Simulation summary

| compound | symmetry | functional | Hill-averaged shear modulus GH [GPa] | VRH Young's modulus [GPa] | C11 [GPa] | C12 [GPa] | C13 [GPa] | C33 [GPa] | lab value |
|---|---|---|---|---|---|---|---|---|---|
| WZ AlAs | - | PET-OMAD-S (machine-learned potential) | 35.31 | 90.73 | 121.8 | 52.90 | 35.53 | 141.2 | AlAs (F-43m): shear modulus = 42.4 GPa, Young's modulus = 116 GPa |
| AsSbSe2Te | #160 | SevenNet-0+D3(BJ) (machine-learned potential) | 11.55 | 32.03 | 60.02 | 39.22 | 41.06 | 62.29 | - |